DFT results

In experiments on B13N2 (R-3m), the density is 2.666 g/cm³. r²SCAN gives B13N2 (space group R-3m) a density of 2.60 g/cm³. r²SCAN predicts that cubic EuPd3B (space group Pm-3m) (remark: elastically unstable) has a density of 9.81 g/cm³. r²SCAN gives rhombohedral Pd4Zn3In (space group R-3m) (remark: elastically unstable) a density of 10.3 g/cm³. r²SCAN gives cubic HfCo4Zn (space group F-43m) a density of 10.4 g/cm³.